Simulation summary

Formula	System	Theory	Remark	BDE at 0 K [eV]
separation of gas-phase Cr(C₆H₆) into neutral Cr and C₆H₆ fragments	-	CCSD(T)//ωB97X-D3(BJ)	not checked against measurements	0.31
cleavage of the WF₅–NiPr₂ bond in gas-phase WF₅(NiPr₂)	-	ωB97M-V//ωB97X-D3(BJ)	not checked against measurements	2.90
gas-phase dissociation Pt(C2Me2)(CO)2 → Pt(CO)2 + MeC≡CMe	C2Me2: 2-butyne	B2GP-PLYP-D3(BJ)//ωB97X-D3(BJ)	not checked against measurements	1.31
the gas-phase dissociation NbF5(NMe3) → NbF5 + NMe3	-	ωB97M-V//ωB97X-D3(BJ)	not checked against measurements	1.32
gas-phase dissociation Mg(OiPr)2 → Mg(OiPr) + OiPr	-	B2GP-PLYP-D3(BJ)//ωB97X-D3(BJ)	not checked against measurements	4.11
gas-phase dissociation V(NtBu)H3 → V(NtBu)H2 + H	-	B2GP-PLYP-D3(BJ)//ωB97X-D3(BJ)	not checked against measurements; spin-contaminated	2.99
gas-phase dissociation Fe(CO)4(NMe3) → Fe(CO)4 + NMe3	-	PBE0-D3(BJ)//ωB97X-D3(BJ)	not checked against measurements; the double hybrid and the other functionals disagree; a ground state's spin is unsure	1.00
gas-phase dissociation TeMe(NHtBu) → TeMe + NHtBu	-	PBE0-D3(BJ)//ωB97X-D3(BJ)	not checked against measurements	1.97
gas-phase dissociation PMe2(NEtMe) → PMe2 + NEtMe	-	PBE0-D3(BJ)//ωB97X-D3(BJ)	not checked against measurements	2.77
the gas-phase dissociation Mn(CF3)(CO)5 → Mn(CO)5 + CF3	-	r2SCAN-D4//ωB97X-D3(BJ)	not checked against measurements	2.22
gas-phase dissociation MoMe6 → MoMe5 + CH3	-	CCSD(T)//ωB97X-D3(BJ)	not checked against measurements	1.09
gas-phase dissociation PtMe3(NH2) → PtMe2(NH2) + CH3	-	PBE0-D3(BJ)//ωB97X-D3(BJ)	not checked against measurements	1.93